Computed values

At the rev-vdW-DF2 level, ordered ZrSnS2.5Se1.5 in P3m1, No. 156 shows a calculated smallest direct gap of 1.139 eV. According to MACE-MPA-0 (machine-learned potential), NbRu2Al in P4/mmm, No. 123 (biaxial ε_∥ = -1.5%, (100) plane) has an E(ε) − E(0) of 9.872 meV per atom and a mean biaxial stress (tension positive) of -7.065 GPa. At the PBEsol level, TaCr7 in I4/mmm (at 6 GPa) shows an elastic stiffness constant C33 of 510.7 GPa, an elastic stiffness constant C44 of 95.00 GPa, a Poisson's ratio ν_H in the Hill approximation of 0.318, an aggregate compressional wave velocity V_P of 6.822 km s⁻¹, a transverse acoustic velocity v_T in polycrystalline form of 3.524 km s⁻¹ and a θ_D from the mean sound velocity of 517.0 K. According to HSE06, W2AlC in P63/mmc has an elastic stiffness constant C33 of 409.3 GPa, an elastic stiffness constant C44 of 142.4 GPa, a Poisson's ratio ν_H in the Hill approximation of 0.263, an aggregate compressional wave velocity V_P of 5.630 km s⁻¹, a transverse acoustic velocity v_T in polycrystalline form of 3.193 km s⁻¹ and a θ_D from the mean sound velocity of 448.0 K.